| Formula | Symmetry | System | Functional | Remark | Computed band gap [eV] | experiment |
|---|---|---|---|---|---|---|
| RhPd4Pt4 | Cm | - | HSE | - | 0.00 | - |
| ordered MnP0.5As0.5 | Pmn21 | - | HSE | - | 0.00 | - |
| KUF6 (11-20) | R-3 | d_slab = 7.7 Å | HISS | - | 6.14 | - |
| SrIrCuZn (11-20) | R3m | d_slab = 4.3 Å | HSE | - | 0.00 | - |
| NbRh | P4/mmm | (101) surface, 4.6 Å film | GGA-PBEsol | - | 0.00 | bulk NbRh (L1_0, P4/mmm): band gap = 0 eV (a metal, no gap) |
| PdPtAuZn | I4/mmm | - | LDA | - | 0.00 | - |
| Pd5Ag2Au | Cmmm | - | HSE | - | 0.00 | - |
| Sr2ScAgTe4 | P2/m | - | MN15-L | - | 0.49 | - |
| WAlO4 | Cmmm | (010) surface, 10.0 Å film | HSE | - | 0.00 | - |
| Cu5Sb | - | (010)-oriented slab, thickness ~8 Å, Pb replacing the outermost Sb atoms | HSE | - | 0.00 | - |
| SmNi2Ge2 (100) | I4/mmm | d_slab = 4.1 Å | BEEF-vdW | - | 0.00 | - |
| ZrCo4Ge6 (100) | I-42m | d_slab = 9.2 Å | HISS | - | 0.00 | - |
| Sr2MgGa2As4 | C2/m | - | HSE | doubtful | 0.26 | - |
| Au | Im-3m | (311) surface, 9.3 Å film | HSE | - | 0.00 | bulk Au (phase not stated): band gap = 0 eV (a metal, no gap) |
| Zn2SnS4 | P-42m | - | HSEsol | - | 2.29 | - |
| SrMg4 (110) | I4/m | d_slab = 20.3 Å | r²SCAN | - | 0.00 | - |